Within DFT-r2SCAN, OsFe5Pt2 (space group #65) is found to have a density of states within about 0.2 eV of the Fermi level of 1.081 states/eV per atom, a spin polarisation near the Fermi level of -23.68 % and a largest spin moment on one atom of 3.045 μB.

Within DFT-r2SCAN, Ni4InGaSn2 (space group Pmmm) (on the lattice of Ni4InGaAl2) is found to have a density of states within about 0.2 eV of the Fermi level of 0.240 states/eV per atom.